Computed values

crystal	symmetry	method	bulk modulus [GPa]
Mg3ZnTe4	P-43m	r2SCAN+rVV10	41